Simulation summary

## amorphous Ga-Zn-O with Ga:Zn = 1:5, Zn atom (with a share of the trapped electrons; neighbours O at 1.92, 1.97 and 2.11 Å; nearest metal Zn at 2.38 Å; 1.75 Å from the defect) at an O vacancy (charge 0; the missing O was bonded to 4 Zn; nearest metals Zn at 1.6 Å, Zn at 1.7 Å, Zn at 1.9 Å, Zn at 2.4 Å and Zn at 3.1 Å)
HSE06 on r2SCAN geometries results
remark: such values missed their lab check; a learned potential made the glass
C_Q(⁶⁷Zn): 21.6 MHz
quadrupolar asymmetry parameter ηQ: 0.25

## amorphous In-Ga-Zn-O (In:Ga:Zn = 2:1:1), Zn atom (bonded to 4 O; 3.54 Å from the defect) at an O vacancy (charge 0; the missing O was bonded to 2 In, 1 Ga and 1 Zn; nearest metals Ga at 2.2 Å, Zn at 2.2 Å, In at 2.3 Å, In at 2.6 Å and In at 3.0 Å)
r2SCAN results
remark: such values missed their lab check; a learned potential made the glass; includes a lasting rearrangement of the glass
C_Q(⁶⁷Zn): 18.8 MHz
quadrupolar asymmetry parameter ηQ: 0.46

## amorphous In-Ga-Zn-O (In:Ga:Zn = 3:1:1), Zn atom (bonded to 4 O; 3.81 Å from the defect) at an O vacancy (charge 0; the missing O was bonded to 4 In; nearest metals In at 1.8 Å, In at 1.9 Å, In at 2.3 Å, In at 2.8 Å and Zn at 3.8 Å)
r2SCAN results
remark: such values missed their lab check; a learned potential made the glass; the structure isn't a minimum in HSE06; includes a lasting rearrangement of the glass
C_Q(⁶⁷Zn): 11.4 MHz
quadrupolar asymmetry parameter ηQ: 0.39

## amorphous Ga-Zn-O with Ga:Zn = 1:1, Zn atom (bonded to 5 O at 1.97 to 2.22 Å), defect-free, quenched sample 4
HSE06 on r2SCAN geometries results
remark: such values missed their lab check; a learned potential made the glass
C_Q(⁶⁷Zn): -14.3 MHz

## amorphous In-Zn oxide (In:Zn = 1:5), Zn atom (bonded to 4 O and 1 H; to 4 O without the defect; 2.05 Å from the defect) at interstitial H (charge -1; as H on metal; nearest metals Zn at 1.6 Å, Zn at 1.9 Å, Zn at 2.1 Å, Zn at 3.0 Å and Zn at 3.1 Å)
r2SCAN results
remark: such values missed their lab check; a learned potential made the glass; usually not the lowest form at this charge
C_Q(⁶⁷Zn): -13.4 MHz
quadrupolar asymmetry parameter ηQ: 0.59

## amorphous In-Zn oxide (In:Zn = 1:2), Zn atom (bonded to 4 O; 3.00 Å from the defect) at interstitial H (charge +1; as a hydroxyl; nearest metals Zn at 2.4 Å, Zn at 2.5 Å, Zn at 2.6 Å, In at 2.7 Å and Zn at 3.0 Å)
LAK on r2SCAN geometries results
remark: such values missed their lab check; a learned potential made the glass
C_Q(⁶⁷Zn): 25.0 MHz

## amorphous Ga-Zn-O with Ga:Zn = 2:1, Zn atom (bonded to 3 O and 1 H; to 4 O without the defect; 2.06 Å from the defect) at an O vacancy holding one H (charge +1; as H on metal; the missing O was bonded to 2 Ga and 1 Zn; nearest metals Ga at 1.8 Å, Zn at 2.1 Å, Ga at 2.7 Å, Ga at 3.6 Å and Ga at 3.6 Å)
LAK on r2SCAN geometries results
remark: such values missed their lab check; a learned potential made the glass
C_Q(⁶⁷Zn): 40.4 MHz

## amorphous Ga-Zn-O with Ga:Zn = 1:2, Zn atom (bonded to 4 O at 1.88 to 1.97 Å), defect-free, quenched sample 6
HSE06 on r2SCAN geometries results
remark: such values missed their lab check; a learned potential made the glass
C_Q(⁶⁷Zn): 16.3 MHz

## amorphous In-Zn-O with In:Zn = 1:3, Zn atom (bonded to 4 O at 1.90 to 2.05 Å) (the lower in coupling of 2 such), defect-free, quenched sample 6
r2SCAN results
remark: such values missed their lab check; a learned potential made the glass
C_Q(⁶⁷Zn): 17.1 MHz
quadrupolar asymmetry parameter ηQ: 0.19

## amorphous In-Ga-Zn-O (In:Ga:Zn = 2:1:3), Zn atom (bonded to 4 O; 3.69 Å from the defect) at an O vacancy holding one H (charge -1; as H on metal; the missing O was bonded to 1 In and 3 Zn; nearest metals In at 1.6 Å, Zn at 2.0 Å, Zn at 2.0 Å, Zn at 2.2 Å and Zn at 3.1 Å)
r2SCAN results
remark: such values missed their lab check; a learned potential made the glass; it may ionize in a larger cell; metals trap two of the electrons, and in HSE06 such forms are almost never as stable as charge +1
C_Q(⁶⁷Zn): 11.7 MHz
quadrupolar asymmetry parameter ηQ: 0.77

## amorphous In-Ga-Zn oxide (In:Ga:Zn = 1:1:2), Zn atom (bonded to 4 O; 3.46 Å from the defect) at an O vacancy holding one H (charge +1; as H on metal; the missing O was bonded to 1 In, 1 Ga and 2 Zn; nearest metals Ga at 1.8 Å, Zn at 2.2 Å, In at 2.5 Å, Zn at 2.9 Å and Ga at 3.2 Å)
HSE06 on r2SCAN geometries results
remark: such values missed their lab check; a learned potential made the glass; the sign means little, as η is near 1
C_Q(⁶⁷Zn): 17.5 MHz

## amorphous In-Ga-Zn-O (In:Ga:Zn = 5:1:6), Zn atom (bonded to 4 O at 1.95 to 1.98 Å), defect-free, quenched sample 6
HSE06 on r2SCAN geometries results
remark: such values missed their lab check; a learned potential made the glass
C_Q(⁶⁷Zn): 8.1 MHz

## amorphous In-Zn-O with In:Zn = 2:1, Zn atom (bonded to 3 O and 1 H; to 4 O without the defect; 1.67 Å from the defect) at an O vacancy holding one H (charge -1; as H on metal; the missing O was bonded to 2 In and 2 Zn; nearest metals Zn at 2.1 Å, Zn at 2.2 Å, In at 2.5 Å, In at 2.5 Å and In at 3.2 Å)
LAK on r2SCAN geometries results
remark: such values missed their lab check; a learned potential made the glass; the structure isn't a minimum in HSE06; it may ionize in a larger cell; metals trap two of the electrons, and in HSE06 such forms are almost never as stable as charge +1; includes a lasting rearrangement of the glass
C_Q(⁶⁷Zn): -16.1 MHz